Computed values

[r2SCAN on r2SCAN+rVV10 geometries] pristine (001) facet of m-HfO₂, surface Hf atom (bonded to 5 O, and to O of the adsorbate; 0.8 Å below the adsorbate-free surface's top heavy atom) beside adsorbed atomic O, adsorbate coverage of 0.95 per nm² (remark: the surface is metastable, as it has a lower form): Hf Bader charge (ground state) = 2.64 e, Bader charge on Hf in the core-hole state, including the charge of the hole = 2.76 e